r2SCAN meta-GGA run on PtNi2Cu3 (space group Amm2), +1.12% shear strain between [001] and [100] finished: computed energy gap = 0.00 eV
GW (G0W0 from r2SCAN) run on Ba2Bi2O7 (space group C2/m), -1.2% biaxial strain in the (010) plane finished: computed energy gap = 2.99 eV